Si: the Si(001) surface with 3 P and 3 H added, and 2 Si removed, structure c1f987 | PBEsol | E − E_start: -3.31 eV